Task: estimate the r²SCAN result for the (10-11) surface of La2AuAl6Ge4 in R-3m (7.3 Å film) (remark: doubtful).
Answer: mean density of states in a window of roughly ±0.2 eV centred on EF 0.316 states/eV per atom

Task: estimate the DFT-LDA result for a sheet of Hf3TiBi4 in Pmmn (2 layers) (remark: doubtful).
Answer: mean density of states in a window of roughly ±0.2 eV centred on EF 0.646 states/eV per atom

Q: What does BEEF-vdW give for the (10-11) surface of Pt2CuIn4 in R-3m (7.4 Å film)?
A: The mean density of states in a window of roughly ±0.2 eV centred on EF is 0.427 states/eV per atom.

Q: What does r²SCAN give for a (110)-oriented surface of SnCu8 in I4/mmm, tetragonal (11.0 Å slab)?
A: The mean density of states in a window of roughly ±0.2 eV centred on EF is 0.318 states/eV per atom.

Task: estimate the HSE result for a (100)-oriented surface of MoW2Ta3 in P2/m, monoclinic (5.6 Å slab).
Answer: mean density of states in a window of roughly ±0.2 eV centred on EF 0.750 states/eV per atom

Q: What does r²SCAN give for a (11-20)-oriented surface of Cu2RhBa in R-3m, rhombohedral (4.3 Å slab)?
A: The mean density of states in a window of roughly ±0.2 eV centred on EF is 0.595 states/eV per atom.

Q: What does DFT-LDA give for a (0001) film of Pt3Zn2 (about 11 Å thick ({111} on the underlying cubic axes))?
A: The mean density of states in a window of roughly ±0.2 eV centred on EF is 0.495 states/eV per atom.

Q: What does SOGGA give for a (010)-oriented surface of Hf4O in Fdd2, orthorhombic (13.9 Å slab)?
A: The mean density of states in a window of roughly ±0.2 eV centred on EF is 0.848 states/eV per atom.

Task: estimate the rMS-RPBEl result for V3C2 in R-3c, rhombohedral.
Answer: mean density of states in a window of roughly ±0.2 eV centred on EF 0.644 states/eV per atom

Task: estimate the DFT-LDA result for a (110)-oriented surface of SnNiRhHf in F-43m, cubic (9.0 Å slab).
Answer: mean density of states in a window of roughly ±0.2 eV centred on EF 0.717 states/eV per atom

Q: What does GGA-PBEsol give for a (10-10)-oriented surface of GaRuMg2 in P6_3/mmc, hexagonal (7.5 Å slab)?
A: The mean density of states in a window of roughly ±0.2 eV centred on EF is 0.512 states/eV per atom.

Q: What does r²SCAN give for the (10-11) surface of HfCu2 in P6/mmm (20.1 Å film)?
A: The mean density of states in a window of roughly ±0.2 eV centred on EF is 0.555 states/eV per atom.

Task: estimate the r²SCAN+SOC result for BaScP in P4/nmm.
Answer: mean density of states in a window of roughly ±0.2 eV centred on EF 0.817 states/eV per atom

Task: estimate the r²SCAN result for a (001)-oriented surface of ordered RhAs0.5Sb0.5 in P2_1/c, monoclinic (14.4 Å slab).
Answer: mean density of states in a window of roughly ±0.2 eV centred on EF 0.610 states/eV per atom

Q: What does DFT-LDA give for the (001) surface of AuAg in Pmma (10.0 Å film)?
A: The mean density of states in a window of roughly ±0.2 eV centred on EF is 0.297 states/eV per atom.

Q: What does HSE give for a (010)-oriented surface of Nb3As2P in Imm2, orthorhombic (5.1 Å slab)?
A: The mean density of states in a window of roughly ±0.2 eV centred on EF is 0.604 states/eV per atom.

Task: estimate the HSE result for a (110)-oriented surface of Pt8Fe in I4/mmm, tetragonal (11.7 Å slab).
Answer: mean density of states in a window of roughly ±0.2 eV centred on EF 0.489 states/eV per atom, spin polarization near EF -10.96 % and maximum local spin moment 3.818 μ_B

Q: What does optB88-vdW give for a (110)-oriented surface of IrCr5 in P4/mmm, tetragonal (4.0 Å slab)?
A: The mean density of states in a window of roughly ±0.2 eV centred on EF is 1.163 states/eV per atom and the maximum local spin moment is 0.006 μ_B.

Task: estimate the GGA-PBEsol result for a (110)-oriented surface of Hg2CdTe3 in F222, orthorhombic (7.5 Å slab).
Answer: mean density of states in a window of roughly ±0.2 eV centred on EF 0.196 states/eV per atom

Task: estimate the DFT-LDA result for a (001)-oriented surface of Al4FeY in Pmma, orthorhombic (20.0 Å slab).
Answer: mean density of states in a window of roughly ±0.2 eV centred on EF 0.525 states/eV per atom

Q: What does GGA-PBEsol give for AlRu2Nb in P4/mmm, tetragonal?
A: The mean density of states in a window of roughly ±0.2 eV centred on EF is 0.315 states/eV per atom and the average vF is 4.525 10⁵ m/s.

Q: What does BEEF-vdW give for a (100)-oriented surface of BiSnCuTe3 in P2_1/m, monoclinic (9.0 Å slab)?
A: The mean density of states in a window of roughly ±0.2 eV centred on EF is 0.217 states/eV per atom.

Q: What does GGA-PBEsol give for Rh2IrTa3 in P4/mmm, tetragonal?
A: The mean density of states in a window of roughly ±0.2 eV centred on EF is 0.763 states/eV per atom, the isotropic shear modulus μ (Hill approximation) is 103.1 GPa, the isotropic Young's modulus in the Voigt–Reuss–Hill (VRH) scheme is 274.7 GPa, the elastic modulus C11 is 450.5 GPa, the elastic modulus C12 is 154.3 GPa and the elastic modulus C13 is 197.2 GPa.

Task: estimate the HSE result for a (10-11)-oriented surface of NiTaSi in R-3m, rhombohedral (6.6 Å slab).
Answer: mean density of states in a window of roughly ±0.2 eV centred on EF 0.570 states/eV per atom